Simulation summary

formula; space group; system; method; remark; result
alpha-AlF3; R-3c; B on Al's site; DD-RSH-CAM; -; "nearest-neighbour B–F distance, charge state -1 1.43 Å; boron displacement from the lattice site in the -1 charge state 0.62 Å; nearest-neighbour B–F distance, charge state -2 2.04 Å; boron displacement from the lattice site in the -2 charge state 0.03 Å"
SiH2OH/W(110); -; -; optB88-vdW//rev-vdW-DF2; the same calculation in rev-vdW-DF2 missed its lab check; formation energy referenced to gas-phase H2O, SiH4 and H2 -2.94 eV
wurtzite GaN; P63mc; Mg on Ga's site, charge -1, atom: N with 3 Ga at 1.91 Å and 1 Mg at 2.03 Å, 2.0 Å from the defect; r2SCAN; -; "ground-state partial charge on nitrogen from Bader analysis -1.72 e; change in N Bader charge relative to the perfect crystal -0.11 e"
hydroxylated monoclinic HfO2(001), with 7.6 bridging OH per nm², after adsorbing 1.9 HCl per nm²; -; 1.05 nm² cell; r2SCAN+rVV10; from a provisional projection; "mean ICOHP of the intact O–Hf back bonds before modification, for surface O bonded to 1 H of the added atoms -6.67 eV; average O-Hf back-bond ICOHP after surface modification (unbroken bonds, surface O with 1 added H) -4.41 eV"
AlN; P63mc; ordered alloy with Ga on 1 of 6 Al sites, wurtzite structure, neutral Al5GaN6 cell of symmetry P31m, in tension along [0001], other stresses relaxed; r2SCAN; -; "length of the most stretched Ga–N bond at 0% tensile strain 1.966 Å; length of the most stretched Ga–N bond at 1% tensile strain 1.975 Å; length of the most stretched Ga–N bond at 2.5% tensile strain 1.991 Å; length of the most stretched Ga–N bond at 5% tensile strain 2.023 Å; length of the most stretched Ga–N bond at 7.5% tensile strain 2.063 Å; length of the most stretched Ga–N bond at 10% tensile strain 2.119 Å"
wurtzite GaN with Mg on 25% of the cation sites and Hf on 25% of the cation sites; -; stress-free, one quasi-random Ga24Mg12Hf12N48 cell, uniform polarization reversal through the layered hexagonal structure; PBEsol; not checked against measurements; "polarisation switching barrier 102.4 meV per formula unit; energy of the switched state referenced to the as-built state, dopants staying on the same sites -2.2 meV per formula unit; ½ΔP on switching, c-axis component 109.4 μC cm⁻²"
OH-terminated amorphous SiO2 (4.1 OH nm⁻²); -; reaction O-H* + InMe3 → O-InMe2* + CH4 (first ligand exchange), 1.45 nm² cell; RPBE//r2SCAN+rVV10; "r2SCAN+rVV10 missed its lab check on barriers; one patch of a glass that a learned potential made"; "forward barrier from the adsorbed state 0.47 eV; E(TS) − E(separated reactants) 0.48 eV; Ea,rev (from adsorbed products) 1.77 eV"
MoOBr4 adsorbed on Si-terminated hexagonal MoSi2(10-11); -; -; rev-vdW-DF2; the surface itself rearranges; "ΔZPE of adsorption 0.02 eV; net adsorbate charge (Bader partitioning of the electron density) -2.38 e; work-function difference between the surface with and without the adsorbate, one adsorbate per 1.07 nm² 0.45 eV; largest harmonic frequency of the adsorbed species 569 cm-1"
gas-phase dissociative electron attachment e⁻ + Ru(PhEt)(chd) → Ru(chd)⁻ + PhEt; -; PhEt: ethylbenzene, chd: 1,3-cyclohexadiene; r2SCAN-D4//ωB97X-D3(BJ); not checked against measurements; thermochemical reaction threshold ΔE(0 K) 2.72 eV
thermal ALD of RhSi on Si-terminated MnP-type RhSi(011) (axes b < a < c) from Rh(acac)(CO)2, then SiH2Cl2; -; doses: 10 Pa for 2 s then 100 Pa for 10 s, with 5 s purges, acac: acetylacetonate; a mean-field microkinetic model on optB88-vdW//rev-vdW-DF2 (worse than guessing on published processes); "this model missed its lab check; growth from the precursor alone may be false; the precursor already loosens a ligand as it lands; the model has no sink for the precursor's carbon, so any that stays limits growth; some by-products' volatility is assumed; self-limited growth"; "net number of Rh atoms deposited per unit area per cycle at 400 °C 7.5 atoms/nm²; net number of Si atoms deposited per unit area per cycle at 400 °C 7.6 atoms/nm²"
Al(CH3)2 adspecies on the Al termination of Al3Ti(110); -; -; rev-vdW-DF2; "this method missed its lab check; some starts fell apart, so it may be short-lived"; formation energy E_f with respect to solid aluminum and gaseous CH4 and H2 0.46 eV
amorphous InGaZnO4; -; "Zn atom (neighbours O at 1.89, 1.95 and 1.99 Å; H at 1.75 Å; nearest metal Ga at 2.97 Å; 1.75 Å from the defect) at an O vacancy holding one H (charge +1; as H on metal; the missing O was bonded to 1 In and 2 Zn; nearest metals Zn at 2.0 Å, In at 2.1 Å, Zn at 2.3 Å, Ga at 2.8 Å and Ga at 3.0 Å)"; HSE06 on r2SCAN geometries; "such values missed their lab check; a learned potential made the glass"; "zinc-67 quadrupolar coupling C_Q 21.8 MHz; asymmetry parameter η of the electric field gradient tensor 0.55"
bare Rh(111) facet; -; reaction H2O → OH* + H* (dissociative adsorption), 0.99 nm² cell; r2SCAN+rVV10; "this method missed its lab check on barriers; r2SCAN+rVV10's magnetism here may be an artefact"; "Ea (relative to the adsorbed state) 0.98 eV; apparent barrier referenced to separated reactants 0.35 eV; barrier for the reverse reaction 1.03 eV"
gas-phase dissociative electron attachment e⁻ + SiMeI → SiMe⁻ + I; -; -; PBE0-D3(BJ)//ωB97X-D3(BJ); not checked against measurements; thermochemical reaction threshold ΔE(0 K) 2.21 eV
atomic O adsorbed on TiN(111), with a full layer of F in the places of the next N; -; coverage 1.08 per nm²; r2SCAN+rVV10; "an idealized termination; a bond of the surface opens"; "Bader net charge on the adsorbed molecule or its fragments -1.22 e; Φ(with adsorbate) − Φ(without adsorbate) 0.63 eV; absolute Hirshfeld spin moment of the adsorbate 0.00 μ_B"
gas-phase dissociative ionization e⁻ + SiMe2(NH2)2 → SiMe2(NH2) + NH2⁺ + 2 e⁻; -; -; CCSD(T)//ωB97X-D3(BJ); not checked against measurements; thermochemical reaction threshold ΔE(0 K) 15.82 eV
Hf on Mo's site in free-standing monolayer 2H-MoSe2; -; -; HSE06; such sites, shapes and spins missed their lab check; "nearest-neighbour Hf–Se distance in charge state +1 2.62 Å; net atomic charge of Hf from Bader analysis, charge state +1 1.91 e; nearest-neighbour Hf–Se distance in charge state 0 2.61 Å; net atomic charge of Hf from Bader analysis, charge state 0 1.89 e; total magnetic moment (spin only) in charge state -1 1 μ_B; nearest-neighbour Hf–Se distance in charge state -1 2.59 Å"
(100)-oriented Si0.5Ge0.5 with a bare surface (tilted dimers, p(2×2) superstructure); -; "surface Ge atom (bonded to 2 Si and Ge; level with the surface's top heavy atom; one of 2 alike)"; HSE06 ΔSCF on r2SCAN+rVV10 geometries; "one random arrangement of the alloy; a 3p hole stands in for the 3d one"; "Ge 3d5/2 binding energy (referenced to the vacuum level, calibrated to one measured line) 33.45 eV; Ge 3d5/2 CLS relative to the substrate component -0.49 eV"
gaseous WO2H⁻; -; singlet, anion of: hydridodioxotungsten; PBE0-D3(BJ)//ωB97X-D3(BJ); a ground state's spin is unsure; E(triplet) − E(singlet) -0.04 eV
P42/nmc ZrO2 containing 6.25 cation% Si and non-compensating O vacancies on 1.56% of the O sublattice; -; stress-free, one quasi-random Zr30Si2O63 cell; r2SCAN+rVV10; -; "CN_eff(Si) 4.0; mean bond distance of Si to its bonded neighbours 1.675 Å; CN_eff(Zr) 6.4; mean bond distance of Zr to its bonded neighbours 2.144 Å; CN_eff(O) 3.0; mean bond distance of O to its bonded neighbours 2.081 Å"
theta-aluminum(III) oxide; C2/m; complex of a vacant O site and a vacant Al site, charge -2, spin 1/2, on the Al site with 4 O at a mean 1.77 Å and the O site with 3 Al at a mean 1.83 Å, about Cs symmetry, nucleus: O with 3 Al at 1.75 to 1.85 Å, 1.85 Å from the atom with the most spin, mean of 2 alike; DD-PBE0 on HSE06 geometries; -; "¹⁷O isotropic hyperfine coupling constant -35.8 MHz; anisotropic ¹⁷O hyperfine coupling constant b (A∥ = a + 2b) -3.29 MHz; quadrupolar coupling constant χ of oxygen-17 4.09 MHz; ∫(ρ↑ − ρ↓) dV over the atom's Voronoi cell 0.033 electrons"
Co (cobalt metal); P63/mmc; under a constant hydrostatic pressure of 4 GPa, in tension along [2-1-10], other stresses relaxed, stress and strain counted from the hydrostatic state; RPBE; -; "tensile Cauchy stress σ at a strain of 1% 2.43 GPa; tensile Cauchy stress σ at a strain of 2.5% 5.60 GPa; tensile Cauchy stress σ at a strain of 5% 8.93 GPa; tensile Cauchy stress σ at a strain of 6.2% 9.72 GPa; tensile Cauchy stress σ at a strain of 7% 9.83 GPa; tensile Cauchy stress σ at a strain of 7.5% 9.82 GPa"
gaseous ZnEtI; -; name: ethyliodozinc; binary-encounter-Bethe (BEB) theory on Hartree-Fock orbitals with an ωB97M-V threshold; not checked against measurements; "k_ion (Maxwellian electrons, kBT = 2 eV) 6.7e-16 m³/s; k_ion (Maxwellian electrons, kBT = 3 eV) 4.6e-15 m³/s; k_ion (Maxwellian electrons, kBT = 5 eV) 2.5e-14 m³/s; k_ion (Maxwellian electrons, kBT = 10 eV) 1.1e-13 m³/s"
gas-phase unimolecular decomposition of the WCl5(NH2) cation to WCl4(NH2) + Cl⁺; -; -; ωB97M-V//ωB97X-D3(BJ); not checked against measurements; dissociation energy at 0 K 5.22 eV